Q: What does r2SCAN+rVV10 with HSE06 band edges give for P_S in I-copper tungsten sulfide [I-42m, #121]?
A: The zero phonon line (hole capture at charge -1) is 1.22 eV, the relaxation energy (hole capture at charge -1) is 0.09 eV, the emission peak if radiative (hole capture at charge -1) is 1.14 eV and the emission width at 300 K (hole capture at charge -1) is 0.16 eV.

Q: What does r2SCAN with HSE06 band edges give for N_S in Ga2Cu2TeS3 [C2, #5] (Wyckoff site 2b, x = 0, y = 0.78, z = 0.5, growth conditions minimizing the defect formation energy)?
A: The formation energy with Fermi level at valence band top (charge 0) is 2.51 eV and the formation energy with Fermi level at valence band top (charge -1) is 2.56 eV.

Q: What does hybrid DFT (HSE06) give for Fe2Cl3F [C2/m]?
A: The computed layer band gap is 3.67 eV.

Q: What does DFT (r2SCAN) give for the (11-20) face of Rh2Mg3Sc3 [P-62m, #189] (terminated by a half layer of Sc, with Sc beneath)?
A: The work function is 3.13 eV.